Within DFT (PBEsol), HfSnS4 [Pc] is found to have an orientationally averaged effective hole mass (harmonic average) of 0.550 m0.
BaAl2ZrO6 [P4/mmm] was studied in r2SCAN meta-GGA, where its orientationally averaged effective hole mass (harmonic average) equals 1.823 m0.
GaAl2As3 [Imm2] ((001) biaxial strain, ε = +2%) was studied in rev-vdW-DF2, where its orientationally averaged effective hole mass (harmonic average) equals 0.166 m0.
An atomically thin sheet of NbMo2ReS8 (biaxial in-plane strain ε = +2%) was studied in GFN1-xTB (tight binding) (remark: doubtful: the gap is so narrow that the bands may be inverted), where its orientationally averaged effective hole mass (harmonic average) equals 1.596 m0.
Within DFT-LDA, Ba2ZrTiO6 [Fm-3m] (at p = 10 GPa) is found to have an orientationally averaged effective hole mass (harmonic average) of 1.135 m0.
cubic RbPbCl3 (at p = 1 GPa) was studied in vdW-DF2, where its orientationally averaged effective hole mass (harmonic average) equals 0.188 m0.
B4NP3 [Pmm2] was studied in r2SCAN meta-GGA, where its orientationally averaged effective hole mass (harmonic average) equals 0.286 m0.
Within GLLB-SC, MgZnSi2N4 [P21] (-4.5% axial strain in the [001] direction) (remark: doubtful) is found to have an orientationally averaged effective hole mass (harmonic average) of 1.542 m0.
rock-salt SrTe [Fm-3m] (+3% biaxial strain in the (001) plane, other dimensions held) was studied in DFT (PBEsol), where its orientationally averaged effective hole mass (harmonic average) equals 0.340 m0, its E(ε) − E(0) equals 17.21 meV/atom and its avg. in-plane stress (+ = tension) equals 2.374 GPa.
An atomically thin sheet of NbOBrI (biaxial in-plane strain ε = -0.75%) was studied in LAK (remark: doubtful), where its orientationally averaged effective hole mass (harmonic average) equals 2.996 m0.
Zn2As2O7 [C2/m] was studied in DFT (PBE), where its orientationally averaged effective hole mass (harmonic average) equals 1.681 m0.
Within DFT (PBE), SnGeSi2O8 [Cmm2] is found to have an orientationally averaged effective hole mass (harmonic average) of 1.430 m0.